(101)-oriented alpha-cristobalite SiO<sub>2</sub> with 4.9 Q3 Si-OH surface sites per nm², band of the O-H stretch of weakly hydrogen-bonded OH bonded to Si (one mode per cell) at the reacting site after the step O-HfCl3* + H2Se → O-HfCl2(SeH)* + HCl (earlier: HfCl4 binds at O-H and loses Cl as HCl), lateral cell size 1.6 nm² by HSE06-D3(BJ) (remark: the product may have lower forms) => mean length of the stretching bonds 0.974 Å